First-principles data

| Compound | Symmetry | System | Theory | d_min(Au–O), q = +3 [angstrom] | d_min(Au–O), q = +1 [angstrom] | d_min(Au–O), q = -1 [angstrom] |
|---|---|---|---|---|---|---|
| monoclinic HfO2 | P21/c | interstitial Au atom (Au_i) | DFT-HSE06 | 1.96 | 2.05 | 2.20 |